Simulation summary

CuPt4Ca2Si3 [P-4m2], neutral Cu on the Si site (4-fold site), 30-atom cell, chemical potentials of the pure elements
functional: HSE06
remark: doubtful: it includes the strain energy of another functional's geometry
formation energy: 0.86 eV

Pt4S4Se3Te [Pm], neutral S on the Pt site (site 2 of 4), 24-atom cell, chemical potentials of the pure elements
functional: MACE-MPA-0 (machine-learned potential)
remark: doubtful: it includes the strain energy of another functional's geometry
formation energy: 2.47 eV

Ga8As5Sb3 [Pmm2], neutral As vacancy (site 3 of 4), 32-atom cell, from the pure elements
functional: PET-OMat-S (machine-learned potential)
remark: doubtful
formation energy: 2.86 eV

Ga4InTe7 [Pmn2_1], neutral vacant Te site (site 3 of 4), 24-atom cell, chemical potentials of the pure elements
functional: PBEsol
remark: doubtful
formation energy: 1.01 eV

InY3N2 [P6_3/mmc], neutral Y on the In site, 36-atom cell, chemical potentials of the pure elements
functional: MACE-MPA-0 (machine-learned potential)
formation energy: 1.02 eV

MoNiF6 [R-3], neutral interstitial H, 32-atom cell, chemical potentials of the pure elements
functional: r²SCAN
formation energy: 0.57 eV

HfTi3Si2C6 [P3m1], neutral Si-on-Ti antisite (site 3 of 3), 48-atom cell, from the pure elements
functional: r2SCAN+D3(BJ)-ATM
formation energy: 0.68 eV

ZnPdLa2 [P2_1/m], neutral vacant Pd site, 32-atom cell, chemical potentials of the pure elements
functional: HSE06
remark: doubtful: it includes the strain energy of another functional's geometry
formation energy: 2.51 eV